DFT results

B2GP-PLYP-D3(BJ)//ωB97X-D3(BJ) predicts that gaseous GaCl(NH3) (name: amminechlorogallium) (remark: not checked against measurements; the ion is at best metastable; a dipole-bound anion wouldn't show in this basis) has an adiabatic EA with the anion optimized to a complex of weakly interacting fragments of -0.03 eV. HSE06//r2SCAN+rVV10 predicts that the reaction HF(g) → HF(surface, split or whole) on amorphous HfO2 with 6.7 OH per nm², after adsorbing 6.7 HF per nm² (1.20 nm² cell) (remark: not checked against measurements; a rebuilt layer, which a real surface needn't reach; one patch of a glass that a learned potential made) has a cumulative average reaction energy up to this coverage, starting from zero of -1.17 eV and a mean ΔE$_{rxn}$ from 5.0 nm⁻² up to this coverage of -1.12 eV. r2SCAN+rVV10 on rescaled r2SCAN geometries gives C trapped at a vacancy of Si in Ni2Si in Pnma (C next to 6 Ni, including the vacancy's formation, C taken from CH4 with release of H2, removed Si referred to the pure element) (remark: not checked against measurements) a dissolution energy neglecting zero-point vibrations of 4.74 eV and a solution energy including r2SCAN zero-point energy of 4.15 eV. ωB97M-V//ωB97X-D3(BJ) predicts that gaseous Mo(NtBu)2Me2 (name: bis(tert-butylimido)dimethylmolybdenum) (remark: not checked against measurements) has a vertical ionization potential of 8.37 eV, an adiabatic IP of 7.72 eV, a vertical electron affinity (VEA) of 0.31 eV, an adiabatic electron affinity EA_ad of 0.96 eV and a vertical detachment energy (VDE) of the anion of 1.51 eV. PBEsol on r2SCAN geometries predicts that interstitial Ga in amorphous Si$_3$N$_4$ (averaged over the lowest-energy site in each cell) (remark: not checked against measurements; a learned potential made the glass; the guest binds to a flaw of the glass in some cells; charge or spin leaves the guest in some cells) has an ε(+1/0) − E$_v$ of 2.08 eV. rev-vdW-DF2//r2SCAN+rVV10 predicts that CF adsorbed on the α-quartz SiO$_2$ (0001) surface (9.7 geminal silanols nm⁻²) (undissociated, 0.70 molecules/nm²) (remark: the same calculation in r2SCAN+rVV10 missed its lab check; at best metastable, as a reacted form is lower in r2SCAN+rVV10) has an adsorption energy, defined as E(adsorbate/surface) − E(surface) − E(free adsorbate) of -0.43 eV. LDA gives Ba-doped SrTiO$_3$ perovskite (3 Ba replacing Sr per 4 f.u.) (lowest arrangement found, (001) film at -3% biaxial strain, space group P4mm, pseudocubic axes a ≤ b, single domain at 0 K and fixed strain) (remark: the same calculation in r2SCAN+rVV10 missed its lab check; for one orientation of the dopants; the cell is polar, so this may be a frozen ferroelectric's response; omits the quantum motion that keeps real SrTiO3 non-polar) a mean static dielectric constant ε$_0$ of 50.1, a static ε$_r$ perpendicular to the film surface of 24.7, an a-axis static dielectric constant of 62.8, a static permittivity in the b direction of 62.8 and a static permittivity parallel to the c axis of 24.7. B2GP-PLYP-D3(BJ)//ωB97X-D3(BJ) predicts that the reaction PHBr(g) → PH(g) + Br(g) (remark: not checked against measurements) has a dissociation energy at 0 K of 2.67 eV. r2SCAN+rVV10 predicts that a surface Ru atom (bonded to 6 Al and 4 Ru, and to C of the adsorbate; 0.1 Å above the adsorbate-free surface's top heavy atom; one of 2 alike) beside reacted Co(CO)3(NO) (split into C2CoNO3 (on Al and Ru) and CO (on Ru)) on clean (110) surface of RuAl (adsorbed at an areal density of 1.00/nm²) (remark: other products may be lower) has a shortest Ru–Al bond length of 2.59 Å, a length of the longest ruthenium–aluminum bond of 2.70 Å, a shortest Ru-Ru bond distance of 2.90 Å, a longest Ru–Ru bond of 3.05 Å and a bond length between surface Ru and adsorbate C of 1.97 Å. rev-vdW-DF2 gives the reaction Ru(OH)* → RuO* + H* on Ru/Si-terminated CsCl-type RuSi(110) (remark: this method puts whole depositions too far uphill) a Δ$_r$E for separately adsorbed species of 0.59 eV. LDA on PBEsol geometries gives H randomly substituted for N in HfN in Fm$\bar{3}$m, cubic (defect-to-lattice-site ratio 5.8:100, corresponding to 12% of the nitrogen positions) a DOS at E$_F$ of 0.30 states/(eV atom). ωB97M-V/C-PCM//B3LYP-D4 with no outer waters gives the complexation reaction [Ge(OH)$_4$] + C$_2$H$_5$NO$_2$ → [Ge(C$_2$H$_4$NO$_2$)(OH)$_3$(H$_2$O)] in water (ligand, in any protonation state: glycinate) (remark: not checked against measurements, and ωB97M-V/SMD's mean absolute error on binding constants is 8.1 log units) a log K at 25 °C of 0.0. PBE0-D3(BJ)/SMD//B3LYP-D4 gives the aqueous cleavage of the Si-O bond of SiF3-OSO2OH (a cluster model of SiO2 in sulfuric acid) by F⁻ (3 extra explicit H2O, [etchant] = 1 M, associative pathway) (remark: this method missed its lab check) a free energy of activation ΔG$_{act}$ (25 °C, max. rise from reactants or any prior minimum) of 23.1 kJ/mol and a log10 of the Eyring rate constant per bond (s⁻¹) at 25 °C and 1 M etchant of 8.8. ωB97M-V//ωB97X-D3(BJ) predicts that the gas-phase dissociation CH2(SiMe3)2⁺ → (CH3)2SiCH2Si(CH3)3⁺ (rearranged) + CH3 (parent molecule: bis(trimethylsilyl)methane) (remark: not checked against measurements) has an energy change on dissociation at 0 K of 0.83 eV. ωB97X-D3(BJ) predicts that gaseous Mg(NEtMe)(OH)⁻ (doublet, anion of: (ethylmethylamido)(hydroxo)magnesium) has a zero-point energy of 3.292 eV. r2SCAN+rVV10 predicts that a C atom (bonded to 3 H and C; C-C 1.49 Å) of gaseous 4-methylamino-3-penten-2-one (Hacnac) (isolated molecular species) has a carbon–hydrogen bond length of 1.09 Å. r²SCAN gives Mo in Im$\bar{3}$m, cubic (uniaxial strain ε$_{zz}$, z ⊥ (100), ε$_{xx}$ = ε$_{yy}$ = ε$_{xy}$ = 0) (remark: past the first instability in r2SCAN) a true tensile stress at 30% strain of 47.2 GPa and a true tensile stress at 33% strain of 46.4 GPa. PBEsol + Boltzmann transport predicts that Re$_3$N in P$\bar{6}$m2, hexagonal (remark: the same calculation in r2SCAN missed its lab check) has an electron-phonon resistivity at 673 K along [100] of 39.4 uOhm cm, a c-axis phonon-limited resistivity at 673 K of 24.8 uOhm cm and a directionally averaged electron-phonon resistivity at 673 K of 32.9 uOhm cm. B2GP-PLYP-D3(BJ)//ωB97X-D3(BJ) gives the gas-phase ion-pair process e⁻ + Hf(SiH$_3$)Cl$_3$ → HfCl$_3$⁺ + SiH$_3$⁻ + e⁻ (remark: not checked against measurements) a thermochemical threshold at 0 K of 9.22 eV. ωB97M-V//ωB97X-D3(BJ) predicts that the reaction CH$_3$Br(g) → CH$_3$(g) + Br(g) (remark: not checked against measurements) has a dissociation energy at 0 K of 2.90 eV. LDA gives wurtzite Al0.75Sc0.25N with B on 8.33% of the cation sites ((0001) film at -1% biaxial strain, one quasi-random Al32Sc12B4N48 cell) (remark: the same calculation in r2SCAN+rVV10 missed its lab check) an ε∞ (E ⊥ c) of 5.29 and an optical dielectric constant along the c-axis of 5.51. PBEsol on r2SCAN geometries predicts that glide on (111) with slip vector 1/2[1$\bar{1}$0] in TiPt$_3$ in Pm$\bar{3}$m, cubic (slip between atomic layers separated by 2.26 Å) (remark: not checked against measurements) has an unstable stacking fault energy γ$_{usf}$ with in-plane relaxation also allowed of 725 mJ/m². PBEsol + non-self-consistent spin-orbit coupling on rescaled r2SCAN geometries gives a free-standing [110] NW (diameter 1.34 nm) of Nb in Im$\bar{3}$m, cubic (36 atoms per unit cell, T = 300 K, transport along the wire axis) (remark: not checked against measurements; functionals differ widely on its moments; the k-mesh may miscount a channel) a Sharvin conductance of 10.5 G₀, a ballistic conductance per unit cross-sectional area of 0.590 ×10¹⁵ S/m², an area-normalized ballistic conductance relative to bulk of 0.309 and a σ/σ$_{bulk}$ in the constant relaxation time approximation with τ = τ$_{bulk}$ of 0.109. r²SCAN predicts that Ca-doped, O-deficient tetragonal HfO$_2$ (P42/nmc) with Ca on 6.25% of cation sites and compensating vacancies on 3.12% of O sites (epitaxially strained to the (001) plane of the polar phase at +2% biaxial strain, in its own lowest-energy orientation, single Hf$_{30}$Ca$_2$O$_{62}$ SQS) (remark: not checked against measurements; the tetragonal cell is distorted, and is tetragonal only on average) has a mean electronic dielectric constant of 4.54.